Computed values

SiHCl* → SiH* + Cl* on Rh(100) was studied in harmonic transition-state theory on rev-vdW-DF2 (remark: this method missed its lab check on barriers; the saddle is mainly another motion than the bond's breaking), where its log10 of the forward rate constant in s⁻¹ (200 °C) equals 12.1, its log10 of the forward rate constant in s⁻¹ (300 °C) equals 12.1, its log10 of the forward rate constant in s⁻¹ (400 °C) equals 12.1 and its log10 of the backward rate constant in s⁻¹ (300 °C, per site at unit coverages) equals 1.5.

Within RPBE, Cl diffusion along the coincidence interface of Cu(111) with C-terminated 3C-SiC(-1-1-1) (13:9 surface unit cells, twist angle 13.9°, in-plane strain in SiC of -1.4% and -1.4%) (remark: the same calculation in r2SCAN missed its lab check; an idealized interface) is found to have an activation energy including any defect formation (along [-101]) of 1.49 eV, an activation energy including any defect formation (along [1-21]) of 1.49 eV, an activation energy in the easiest direction minus the bulk's of 0.24 eV and an activation energy in the easiest direction minus the bulk's, plus the segregation energy of -0.73 eV.

the reaction Ir(Me-amd)(CO)2* → Ir(Me-amd)(CO)* + CO* on Ir(111) precovered with 7.4 O per nm² (1.61 nm² cell, Me-amd: N,N'-dimethylacetamidinate) was studied in optB88-vdW//rev-vdW-DF2 (remark: the same calculation in rev-vdW-DF2 missed its lab check on clean surfaces' barriers; the barrier may be too high, as the path starts above the reactants' lowest state), where its activation barrier from the adsorbed reactant equals 0.72 eV, its energy of the transition state relative to the gas-phase reactant equals -1.53 eV and its energy of the transition state less that on the clean surface, both relative to the gas equals 1.68 eV.

Within DFT-r2SCAN, an H atom (neighbours Ga at 1.61 Å (which has 3 O), In at 2.07 Å (4 O); nearest O at 2.46 and 2.53 Å) at an O vacancy holding one H (charge 0; as H on metal; the missing O was bonded to 2 In and 2 Ga; nearest metals In at 1.8 Å, Ga at 2.1 Å, In at 2.5 Å, Ga at 2.9 Å and In at 3.0 Å) in amorphous In-Ga oxide (In:Ga = 2:1) (remark: a learned potential made the glass; it may ionize in a larger cell; this form is never the stable one in HSE06) is found to have a net s spin on the atom (in its PAW sphere) of 0.027 electrons.

The etch step (*Ge)(*GeH)(*Si)SiH → the surface without it + SiH2(g) (SiH2 leaving, with its neighbour's H) on H-covered Si0.5Ge0.5(100) surface (2×1, 1 H on each dimer atom) (at the Si that starts bonded to H at 1.49, Si at 2.36, Ge at 2.40 and Ge at 2.45 Å, whose 2.40 Å bond breaks, whose 2.36 Å bond breaks, whose 2.45 Å bond breaks, 1.22 nm² cell) was studied in r²SCAN+rVV10 (remark: this method missed its lab check on barriers; for the first to leave a perfect terrace; one random arrangement of the alloy; the products lie above the transition state; the saddle covers only part of the step), where its activation barrier equals 1.31 eV.

Within ωB97M-V/C-PCM//B3LYP-D4, the aqueous cleavage of the Si-N bond of SiCl(OH)2-NHSiH3 (a cluster model of nitride with leftover Cl) by HF2⁻ (microsolvated by 3 extra waters, 1 mol/L etchant, associative route) (remark: this method missed its lab check) is found to have a Gibbs energy of the reactant complex relative to the separated reactants (25 °C) of 2.5 kJ/mol, a Gibbs energy of the intermediate relative to the separated reactants (adduct, 25 °C) of -12.4 kJ/mol, a Gibbs energy of the second transition state relative to the separated reactants (Si-N breaks, 25 °C) of 0.0 kJ/mol and a Gibbs energy of the product complex relative to the separated reactants (25 °C) of -60.0 kJ/mol.

An added F atom (bonded to 2 Mo at 2.14 Å with an angle of 81°; 1.7 Å into the amorphous SiO2 from the electrode's outer plane) at interstitial F (1.7 Å into the amorphous SiO2 from the electrode's outer plane) in a stack of amorphous SiO2 capacitor with Mo(110) electrodes and 1.8 excess O atoms per nm² was studied in r²SCAN ΔSCF (remark: atoms' shifts narrowly missed their lab check; one small model of the interface; the stack has a lower, rebuilt form; the oxide's binding energies are probably too high), where its core-level F 1s binding energy (from the Fermi level, calibrated to one measured line) equals 683.94 eV.

Within DFT-r2SCAN, ZnTe (F-43m) with Cl on 1.56% of the Te sites (2.8×10²⁰ cm⁻³) (periodic array of neutral dopants, at the undoped r2SCAN+rVV10 lattice, no spin-orbit coupling) (remark: the same calculation in HSE06 missed its lab check; the Fermi level is uncertain; the sampled k-points may miss some valleys) is found to have a Fermi level above the valence band edge of 2.335 eV and a rise of the absorption edge of 0.522 eV.

Within transition-state theory on PBEsol with r²SCAN+rVV10's prefactor, an individual Ni atom on the (111) surface of Au (remark: the same calculation in r2SCAN+rVV10 missed its lab check on barriers; the prefactor is assumed, and may be tenfold off) is found to have a rate per path of exchange with a surface atom (25 °C) of 0.00068 s⁻¹, a rate per path of exchange with a surface atom (100 °C) of 0.96 s⁻¹, a rate per path of exchange with a surface atom (250 °C) of 3700 s⁻¹ and a rate per path of exchange with a surface atom (400 °C) of 360000 s⁻¹.

Within r²SCAN with semicore states, an In atom (bonded to 6 O at 2.08 to 2.52 Å) in amorphous mixed oxide of indium, gallium and zinc in the atomic proportions 3:1:1 (melt-quench model no. 8, without defects) (remark: such values missed their lab check, which had only other elements; a learned potential made the glass) is found to have a quadrupole coupling C_Q of ¹¹⁵In of 212 MHz.

A Zn atom (with a share of the trapped electrons; neighbours O at 1.90 and 2.05 Å; nearest metal Zn at 2.39 Å; 1.72 Å from the defect) at an O vacancy (charge 0; the missing O was bonded to 1 In and 3 Zn; nearest metals Zn at 1.7 Å, Zn at 1.8 Å, In at 2.2 Å, Zn at 2.7 Å and In at 3.0 Å) in a-InZnO (In:Zn = 1:2) was studied in r²SCAN ΔSCF (remark: not checked against measurements; a learned potential made the glass; it may ionize in a larger cell; includes a lasting rearrangement of the glass), where its core-level Zn 2p binding-energy shift (relative to its element's mean in the defect-free film) equals 0.18 eV.

The Tc_Zr defect in m-ZrO2 (μ_tot(q = +1) = 2 μB, μ_tot(q = 0) = 3 μB) was studied in HISS (remark: this method missed its lab check), where its transition level above valence band (+1/0) equals 2.13 eV and its transition level below conduction band (+1/0) equals 4.00 eV.

Within r²SCAN+rVV10, the band of the O-H stretch of hydrogen-bonded OH bonded to two Hf (2 modes per cell) at the reacting site before the step O-H* + ZrCl4 → O-ZrCl3* + HCl on hydroxylated monoclinic HfO2(-111) slab carrying 2.3 bridging and 2.3 terminal OH groups per square nanometer (1.3 nm² supercell) (remark: such values missed their lab check in r2SCAN+rVV10) is found to have a harmonic wavenumber (intensity-weighted mean) of 3113 cm-1 and a harmonic wavenumber with D in place of H of 2271 cm-1.

The reaction Si-O + H2 → Si-H + H-O of one molecule with one Si-O bond in glassy Si4O5N2 (for one representative 1.65 Å Si–O bond, attacked Si coordinated by 2 O and 2 N, leaving O by 2 Si, Si–O–Si angle 139°) was studied in r²SCAN+rVV10 (remark: not checked against measurements; a learned potential made the glass), where its energy of the molecule beside the bond before it reacts (relative to the free gas and the empty glass) equals 0.12 eV.

Within BEEF-vdW on rescaled rev-vdW-DF2 geometries, Si-terminated ZrSi2(021) with subsurface interstitial N (axes c < a < b, the most weakly bound atom of an adsorbed layer of 9.8 N atoms/nm² (6 per cell), with the others left on the surface, most stable site up to 2.58 Å deep) (remark: the same calculation in rev-vdW-DF2 missed its lab check on pure metals; the layer reconstructs the surface, and other reconstructions may be lower; metastable, as a structure with one of the layer's atoms under the surface lies lower) is found to have an energy relative to N on the surface of 0.21 eV.

An ordered monolayer of the thiol C11H22S (R-SH → RS* + ½ H2, R = undec-10-enyl) on clean Ag(111) (surface density 4.63 molecules per nm², 1 in each cell) was studied in r²SCAN+rVV10 on rev-vdW-DF2 geometries (remark: this kind of calculation missed its lab check; without the metal adatoms that real thiolates bind; such changes were mostly too negative), where its change in work function on coating equals -0.12 eV.

The C_Si–C_Si center in β-Si3N4 (total spin moment of 1 μB in the +1 charge state and 0 μB in the 0 charge state, with a metastable structure in the 0 charge state) was studied in DFT-r2SCAN (remark: the pair isn't bound at some charges; from an extrapolated curve; such barriers missed their lab check, and real ones can be far lower), where its classical capture barrier from the configuration-coordinate curves (hole capture at charge 0) equals 0.00 eV and its Marcus capture barrier (hole capture at charge 0) equals 0.01 eV.

Within r²SCAN+rVV10//rev-vdW-DF2, SiF3N(CH3)2(ads) → N(CH3)2(ads) + SiF3(ads) on Mo/Si-terminated t-MoSi2(110) (remark: the same calculation in rev-vdW-DF2 missed its lab check; DFT didn't follow the whole path) is found to have an activation barrier from the adsorbed reactant of 0.43 eV and an energy of the transition state relative to the gas-phase reactant of -0.42 eV.

Within harmonic transition-state theory on RPBE//rev-vdW-DF2, CoH(PF3)4* dissociation into CoH(PF3)3* and PF3* on the Co/Si-terminated CoSi2(110) surface is found to have a log10 of the backward rate constant in s⁻¹ (300 °C, per site at unit coverages) of -12.5 and a log10 of the reaction probability per collision from the gas (300 °C) of -21.3.

An O atom (neighbours Ga at 1.98 Å (which has 4 O), In at 2.15 Å (5 O), In at 2.22 Å (5 O), In at 2.27 Å (5 O); 2.7 Å from the defect) at an O vacancy (charge 0; the missing O was bonded to 4 In; nearest metals In at 1.5 Å, In at 2.2 Å, In at 2.2 Å, In at 2.5 Å and In at 3.7 Å) in a-InGaO (In:Ga = 3:1) was studied in LAK ΔSCF on r²SCAN geometries (remark: not checked against measurements; a learned potential made the glass), where its core-level O 1s binding-energy shift (relative to its element's mean in the defect-free film) equals 0.47 eV.

A C atom (in C9H24HfN3; bonded to 2 H, N and C; one of 3 alike) of the adsorbed product of the step O-H* + Hf(NEtMe)4 → O-Hf(NEtMe)3* + HNEtMe on hydroxylated h-La2O3(0001) with 10.0 OH nm⁻² (θ = 0.83 nm⁻²) was studied in r²SCAN+rVV10 (remark: one of several forms of this termination; the surface is metastable, as it has a lower form; the product may have lower forms), where its shortest bond length C-H equals 1.10 Å, its longest bond length C-H equals 1.11 Å, its bond length C-N equals 1.44 Å, its bond length C-C equals 1.53 Å and its height above the adsorbate-free surface's top heavy atom equals 2.2 Å.

Within r²SCAN on HSE06 geometries, the Mg_Ti–v_O center in rutile (TiO2) (charge -1, spin 1/2, about C1 symmetry, nucleus: Ti with 6 O at 1.92 to 2.00 Å, 3.58 Å from the atom with the most spin, mean of 2 alike) (remark: not checked against measurements) is found to have a quadrupole coupling eQVzz/h of ⁴⁷Ti of -13.7 MHz.

Within binary-encounter-Bethe (BEB) theory on G0W0 levels//ωB97X-D3(BJ), gaseous ZnEtPh (name: ethyl(phenyl)zinc) (remark: not checked against measurements) is found to have an electron energy at the peak of the ionization cross section of 74 eV.

The B_Al–Mg_Al center in w-AlN (charge 0, spin 1/2, about Cs symmetry, nucleus: N with 1 B at 1.47 Å, 2 Al at 1.90 to 1.91 Å and 1 Mg at 2.12 Å, 3.26 Å from the atom with the most spin) was studied in DFT-HSE06, where its principal ¹⁴N hyperfine value (smallest in size) equals 0.59 MHz, its principal ¹⁴N hyperfine value (middle in size) equals 0.68 MHz, its principal ¹⁴N hyperfine value (largest in size) equals 4.77 MHz and its core-polarization part of the isotropic ¹⁴N hyperfine coupling equals -1.28 MHz.